DFT results

[r²SCAN] Ba3In7Ga4 (#12): DOS(E_F) = 0.39 per eV per atom
[r²SCAN] CuPd4Se8 (#216): DOS(E_F) = 0.39 per eV per atom